Task: estimate the GGA-PBE result for Ba<sub>2</sub>NbTaO<sub>6</sub> (P4/mmm).
Answer: cell volume per atom 14.0 Å³/atom

Q: What does GGA-PBE give for WMo2Si6 (C222)?
A: The cell volume per atom is 13.7 Å³/atom.

Task: estimate the SevenNet-l3i5 (machine-learned potential) result for CoNi<sub>2</sub>B<sub>3</sub> (Amm2) (ε<sub>biax</sub> = +2% in the (001) plane).
Answer: cell volume per atom 8.2 Å³/atom

Q: What does SevenNet-0 (machine-learned potential) give for HfZrSi2O8 (Pmmm)?
A: The cell volume per atom is 10.7 Å³/atom.